PET-OMat-S (machine-learned potential) gives the Ba-Pd-Zn-Al compound BaPdZnAl in R3m a polycrystalline shear modulus in the Voigt-Reuss-Hill approximation of 15.79 GPa, a Young's modulus E in the Hill approximation of 42.64 GPa, a stiffness matrix element C11 of 98.78 GPa, a stiffness matrix element C12 of 47.60 GPa, a stiffness matrix element C13 of 22.18 GPa and a stiffness matrix element C33 of 64.82 GPa.